{"formula": "O vacancy with 2 added H atoms near the amorphous HfO₂/amorphous SiO₂ interface", "case": "0.3 Å into the amorphous HfO2 from interface 1", "xc": "HSE06 hybrid DFT", "remark": "one site in one model; this method missed its lab check", "ε(+2/0) − E_VBM, a-HfO₂ [eV]": 2.88, "ε(0/-2) − E_VBM, a-HfO₂ [eV]": 4.47}
{"formula": "H_i near the a-HfO₂/a-Al₂O₃ interface", "case": "4.5 Å into the amorphous HfO2 from interface 2, bonded to 1 O at charge +1, bonded to 2 Hf at charge -1", "xc": "HISS", "remark": "one site in one model; a metastable level in HSE06; the H stays a proton, with its electrons on the stack's own atoms; the same calculation in HSE06 missed its lab check", "ε(+1/0) − E_VBM, a-HfO₂ [eV]": 5.41}